- PdSn₃ contact on GaSb(100): r2SCAN with HSE06 band edges (remark: this method failed its lab check) Schottky barrier height for electrons 0.42 eV, Schottky barrier height for holes 0.12 eV
- Ag(100)/SnO₂(110) stack: r2SCAN+rVV10 with HSE06 band edges (remark: this method failed a lab check: a barrier's change between two metals on one substrate) Schottky barrier height for electrons -0.23 eV, Schottky barrier height for holes 3.08 eV; vs experiment: Ag on SnO2: Schottky barrier for electrons = 0.65 eV (298 K, photoresponse)
- NiSi₂(111)/SrIn₂O₄(100) stack: r2SCAN+rVV10 with HSE06 band edges (remark: this method failed a lab check: a barrier's change between two metals on one substrate) Schottky barrier height for electrons 0.04 eV, Schottky barrier height for holes 3.44 eV
- Tb contact on GaAs(100): r2SCAN with HSE06 band edges (remark: this method failed a lab check: a barrier's change between two contacts on one III–V crystal; this method failed a lab check: a barrier's change between two nitrides or other such compounds on Si or Ge; 4f levels left out) Schottky barrier height for electrons 0.09 eV, Schottky barrier height for holes 1.14 eV; vs experiment: Tb on GaAs: Schottky barrier for electrons = 0.75 eV (film, 1e+16 carriers per cm³, MOCVD-grown GaAs, metal deposited in UHV, I-V)
- 1L-WSSe (Se side down) on a Pb(111) electrode: r2SCAN+rVV10 with HSE06 band edges (remark: this method failed a lab check: a barrier's change between two contacts, against spectra) Schottky barrier height for electrons 0.748 eV, Schottky barrier height for holes 1.182 eV
- Cr contact on GaAs(110): r2SCAN with HSE06 band edges (remark: this method failed a lab check: a barrier's change between two contacts on one III–V crystal; this method failed a lab check: a barrier's change between two nitrides or other such compounds on Si or Ge) Schottky barrier height for electrons 0.22 eV, Schottky barrier height for holes 1.00 eV; vs experiment: Cr on GaAs: Schottky barrier for electrons = 0.82 eV (300 K, n-type; average where reported values spread), Schottky barrier for holes = 0.56 eV (single crystal, (100) face, p-type, I-V)
- CuS contact on 4H-SiC(0001̄): r2SCAN with HSE06 band edges (remark: this method failed its lab check) Schottky barrier height for electrons 1.08 eV, Schottky barrier height for holes 2.06 eV
- Be₅Au contact on GaN(0001̄): r2SCAN with HSE06 band edges (remark: this method failed its lab check) Schottky barrier height for electrons 1.84 eV, Schottky barrier height for holes 1.31 eV
- N substituting for Si at the type-A NiSi₂(111)/Si(111) interface, 1.95×10¹⁴ per cm²: r2SCAN (remark: another sort of site lies lower; an idealized interface; this method failed its lab check) electron barrier height 0.50 eV, hole Schottky barrier height 0.28 eV
- Ta₂Co contact on α-Ga₂O₃(0001): r2SCAN with HSE06 band edges (remark: this method failed its lab check) Schottky barrier height for electrons -0.03 eV, Schottky barrier height for holes 4.65 eV
- Pb contact on AlN(0001̄): r2SCAN with HSE06 band edges (remark: this method failed its lab check) Schottky barrier height for electrons 3.66 eV, Schottky barrier height for holes 1.94 eV
- Ti₅Sn₃ contact on Ge(111): r2SCAN with HSE06 band edges (remark: this method failed its lab check) Schottky barrier height for electrons 0.66 eV, Schottky barrier height for holes -0.01 eV
- Nb₃Rh contact on InP(100): r2SCAN with HSE06 band edges (remark: this method failed its lab check) Schottky barrier height for electrons 0.34 eV, Schottky barrier height for holes 1.00 eV
- PtBi on ZnO(10-10): r2SCAN with HSE06 band edges (remark: this method failed its lab check) Schottky barrier height for electrons 0.05 eV, Schottky barrier height for holes 2.44 eV
- Nb₃Pt contact on 3C-SiC(110): r2SCAN with HSE06 band edges (remark: this method failed its lab check) Schottky barrier height for electrons 0.59 eV, Schottky barrier height for holes 1.63 eV
- Y₂C contact on AlGaN₂(0001̄): r2SCAN with HSE06 band edges (remark: this method failed its lab check) Schottky barrier height for electrons 1.61 eV, Schottky barrier height for holes 2.57 eV
- amorphous Al0.7Sm0.3O1.5 on GaN: r2SCAN with hybrid band edges (remark: a learned potential made the glass; this method failed a lab check: barrier for electrons; 4f levels left out) conduction-band offset ΔEc (barrier for electrons) 2.154 eV
- VNi₃ contact on O-terminated diamond(110): r2SCAN with HSE06 band edges (remark: this method failed its lab check) Schottky barrier height for electrons 3.43 eV, Schottky barrier height for holes 1.87 eV
- Fm-3m ScAs(100) on P63/mmc K3P(10-11): r2SCAN+rVV10 with HSE06 band edges (remark: this method failed a lab check: a barrier's change between two metals on one substrate) Schottky barrier height for electrons 0.47 eV, Schottky barrier height for holes 0.40 eV
- YRh on AlGaN2(10-10): r2SCAN with HSE06 band edges (remark: this method failed its lab check) Schottky barrier height for electrons 1.82 eV, Schottky barrier height for holes 2.36 eV
- RuAl(100)/CrN(100) stack: r2SCAN+rVV10 with HSE06 band edges (remark: this method failed a lab check: a barrier's change between two metals on one substrate) Schottky barrier height for electrons 0.32 eV, Schottky barrier height for holes 1.30 eV
- MoSi2 on BAs(001): r2SCAN with HSE06 band edges (remark: this method failed a lab check: a barrier's change between two contacts on one III–V crystal; this method failed a lab check: a barrier's change between two nitrides or other such compounds on Si or Ge) Schottky barrier height for electrons 1.58 eV, Schottky barrier height for holes 0.18 eV
- Al(111) on SnO2(110) (rutile structure): r2SCAN+rVV10 with HSE06 band edges Schottky barrier height for electrons -0.42 eV
- 4H-SiC with an amorphous Si₀.₉B₀.₁O₀.₇₈N₀.₇₈ overlayer: r2SCAN with hybrid band edges (remark: a learned potential made the glass; this method failed a lab check: barrier for electrons) conduction-band offset ΔEc (barrier for electrons) 2.012 eV